Calculated properties

rev-vdW-DF2 run on SiI3OCH(CH2N(CH3)2)(CH3) adsorbed on Ni/Si-terminated NiSi(010) (axes b < a < c) (remark: the surface itself rearranges) finished: largest Si-I bond length inside the adsorbate = 2.54 angstrom